With DFT-r2SCAN, we obtain for trigonal Cr2Ag7F9 (space group P3) a mean atomic volume of 14.7 Å³/atom.

Calculations on triclinic Au3Ag3Sb2S6 (space group P1) (gap: HSE06, wavelength: 589, thickness: 500) with r2SCAN+rVV10 with independent particles and HSE06's gap, where absorption reaches 1 per μm (remark: by direct transitions alone, 0.55 eV above the indirect gap) yield a photon energy at α = 1 × 10⁴ cm⁻¹ of 2.17 eV.

Calculations on hexagonal RhHf5Ge3 (space group P6_3/mcm) with DFT-r2SCAN yield a mean atomic volume of 18.4 Å³/atom.

Calculations on monoclinic ZnSi4P4Br2 (space group Pm) with r2SCAN+rVV10 yield a theoretical band gap of 0.19 eV.